DFT results

Formula & Case & Theory & Remark & Initial-state C 1s binding energy shift due to the defect, for a single atom 3.3 Å from the defect centre [eV] \\
\hline
SiO2 on the polar faces of 4H-SiC & Si on C's site (charge +1; spin moment 1 μB; 0.4 Å into the 4H-SiC from the interface at the C face (000-1) of 4H-SiC; nearest its centre are Si at 0.0 Å, Si at 2.2 Å and Si at 2.2 Å) in a stack & PBEsol on HSE06 geometries & atoms' shifts narrowly missed their lab check; one small model of the interface & 0.45 \\